DFT results

When GaScYN₃ in C2/m (in the YScAlN₃ lattice) is calculated with PBE, the direction-averaged hole mass mh (harmonic mean) is 0.444 mₑ.
When ZnMgSi₂O₆ in Cm is calculated with PBEsol (remark: doubtful), the direction-averaged hole mass mh (harmonic mean) is 1.959 mₑ.
We ran PBE on SnGe2Te3 in Cm (-1% biaxial strain in the (100) plane) (remark: doubtful: the gap is so narrow that the bands may be inverted) and found that its direction-averaged hole mass mh (harmonic mean) is 0.087 mₑ.
When CdZnSSe in P3m1 is calculated with GLLB-SC, the direction-averaged hole mass mh (harmonic mean) is 0.408 mₑ.
When LS2 in Ccc2 (+3% (001) biaxial strain) is calculated with PBEsol (remark: doubtful), the direction-averaged hole mass mh (harmonic mean) is 3.944 mₑ.
We ran revPBE on TiHfSr₂O₆ in Pmm2 (remark: doubtful) and found that its direction-averaged hole mass mh (harmonic mean) is 1.348 mₑ.
When W4S5Se3 in P3m1 is calculated with LDA, the direction-averaged hole mass mh (harmonic mean) is 0.945 mₑ.
We ran PBEsol on perovskite potassium trifluorozincate in Pm3̄m (under uniaxial strain of +2% in the [001] direction, other dimensions fixed) (remark: doubtful) and found that its direction-averaged hole mass mh (harmonic mean) is 1.100 mₑ.
When PbCd₂SSe₂ in I4̄m2 is calculated with r2SCAN (remark: doubtful), the direction-averaged hole mass mh (harmonic mean) is 1.193 mₑ.
We ran PBE on W3MoSe8 in Pmm2 (+3.6% uniaxial strain along [010], other dimensions held) and found that its direction-averaged hole mass mh (harmonic mean) is 0.970 mₑ.
We ran LDA on Al₃P₂As in P3m1 ((0001) biaxial strain, ε∥ = +2.4%, ε⊥ = 0) and found that its direction-averaged hole mass mh (harmonic mean) is 0.291 mₑ, its ΔE vs. the undeformed cell is 14.89 meV atom⁻¹ and its average in-plane stress (tensile positive) is 4.544 GPa.
When Pb2HfTiO6 in I4mm (at 2.5 GPa) is calculated with PBEsol, the direction-averaged hole mass mh (harmonic mean) is 0.490 mₑ.